Computed values

## CsPSSe2 (No. 71), (110)-oriented surface, film 5.7 angstroms in thickness
DFT (LDA) results
electron affinity: 3.35 eV

## HfMnO4 (No. 13), (010)-oriented surface, film 10.3 angstroms in thickness
HISS results
remark: not the ground state
largest spin moment on one atom: 2.702 μB

## Mg6AuBi2 (No. 189), Mg_Bi[0], vs. pure elements, 27 atoms/cell
SCAN results
remark: doubtful: it includes the strain energy of another functional's geometry
formation energy: 1.61 eV

## WAlO4 (Cmmm), Si substituting for O (next to 1 Al and 2 W), 25% Si
HISS+SOC results
density of states within about 0.4 eV of the Fermi level: 0.139 states/eV per atom

## Pb4Cd2Se3Te3 (No. 8)
DFT (r2SCAN) results
calculated widest gap near the Fermi level: 0.687 eV
calculated gap between filled and empty levels: 0.687 eV

## TlCdSbBr6 (No. 149), (11-20)-oriented surface, film 7.1 angstroms in thickness
HISS results
remark: doubtful: it includes the strain energy of another functional's geometry
surface energy: 0.04 J/m²

## Cu3VSe4 (P-43m)
MACE-MPA-0+D3(BJ) (machine-learned potential) results
volume: 20.7 Å³ per atom

## Hg2SnSiAs4 (No. 82), (100)-oriented surface, film 9.0 angstroms in thickness
DFT-PBEsol results
ionization energy: 4.95 eV